{"formula": "Pt3Pd2Zn4 (11-20) surface", "sg": "P-3m1", "case": "8.5 Å film", "xc": "BLYP", "electronic DOS in a window of about ±0.2 eV centered on the Fermi energy [states/eV per atom]": 0.313}
{"formula": "LaRu2B2", "sg": "Fddd", "xc": "vdW-DF2", "electronic DOS in a window of about ±0.2 eV centered on the Fermi energy [states/eV per atom]": 0.435}
{"formula": "Ag3Cu2 (101) surface", "sg": "P4/nmm", "case": "11.2 Å film", "xc": "r²SCAN+D3(BJ)-ATM", "electronic DOS in a window of about ±0.2 eV centered on the Fermi energy [states/eV per atom]": 0.272}
{"formula": "Mg4Ag3", "sg": "I4/mmm", "case": "(100) surface, 8.3 Å film", "xc": "HISS", "electronic DOS in a window of about ±0.2 eV centered on the Fermi energy [states/eV per atom]": 0.297}